First-principles data

Q: What does DFT-r2SCAN give for an O atom (bonded to 1 Ga and 2 Zn; 2.77 Å from the defect) at interstitial H (charge -1; as a hydroxyl; nearest metals Ga at 2.5 Å, Zn at 2.6 Å, Ga at 2.7 Å, Zn at 2.7 Å and Zn at 2.7 Å) in Ga-Zn-O in the amorphous phase (Ga:Zn at. ratio 1:2) (remark: not checked against measurements; a learned potential made the glass; metals trap two of the electrons, and in HSE06 such forms are almost never as stable as charge +1; without the cell's charged background, about 0.2 eV higher per unit of positive charge; with the core hole its sign may differ)?
A: The initial-state O 1s binding-energy shift (relative to its element's mean in the defect-free film) is -0.30 eV and the initial-state O 1s binding-energy shift (relative to the same atom without the defect) is -0.16 eV.

Task: estimate the DFT-r2SCAN result for an O atom (bonded to 2 Ga; to 1 In and 2 Ga without the defect; 3.29 Å from the defect) at an O vacancy (charge +2; the missing O was bonded to 1 In and 2 Ga; nearest metals Ga at 2.2 Å, In at 2.2 Å, Ga at 2.8 Å, Zn at 3.0 Å and In at 3.1 Å) in amorphous In-Ga-Zn-O (In:Ga:Zn = 2:3:1) (remark: not checked against measurements; a learned potential made the glass; without the cell's charged background, about 0.2 eV higher per unit of positive charge; with the core hole its sign may differ).
Answer: initial-state O 1s binding-energy shift (relative to its element's mean in the defect-free film) -0.07 eV and initial-state O 1s binding-energy shift (relative to the same atom without the defect) -0.17 eV